At the r2SCAN+D4 level, S4O5F8 (P1) shows a formation energy with respect to competing phases of 71 meV atom⁻¹.
At the r2SCAN+D4 level, (N2S3)(AsF6)2 (P1) shows a formation energy with respect to competing phases of 91 meV atom⁻¹.
According to r²SCAN, Mg3BN3 (P63/m) has a formation energy with respect to competing phases of 40 meV atom⁻¹.
According to r²SCAN, RbNaP2O6 (P1) has a formation energy with respect to competing phases of 19 meV atom⁻¹.